Calculated properties

Q: What does r2SCAN+rVV10 give for Cs3AsTe3 [P21/m]?
A: The shear modulus is 6 GPa and the Young's modulus is 15 GPa.

Q: What does r2SCAN give for K$_3$PSr$_2$ [No. 164]?
A: The shear modulus is 4 GPa and the Young's modulus is 10 GPa.

Task: estimate the r2SCAN+rVV10 result for Be$_5$PoTe$_4$ [No. 119].
Answer: shear modulus 41 GPa and Young's modulus 100 GPa

Q: What does r2SCAN+U give for CsFeMn$_2$O$_6$ [No. 12]?
A: The shear modulus is 31 GPa and the Young's modulus is 80 GPa.